Calculated properties

| formula | functional | remark | thermodynamic threshold energy at 0 K [eV] |
|---|---|---|---|
| dissociative attachment process e + SeO2(OH) → O⁻ + SeO(OH) in the gas phase | CCSD(T)//ωB97X-D3(BJ) | not checked against measurements | 1.18 |
| the gas-phase dissociative electron attachment e⁻ + YH(vinyl)2 → YH(vinyl) + C2H3⁻ | CCSD(T)//ωB97X-D3(BJ) | not checked against measurements | 2.91 |
| reaction SiHI(g) + e⁻ → SiH⁻(g) + I(g) | PBE0-D3(BJ)//ωB97X-D3(BJ) | not checked against measurements | 1.71 |
| gas-phase dissociative ionization e⁻ + BH2(NHMe) → BH2 + NHMe⁺ (rearranged) + 2 e⁻ | B2GP-PLYP-D3(BJ)//ωB97X-D3(BJ) | not checked against measurements | 11.75 |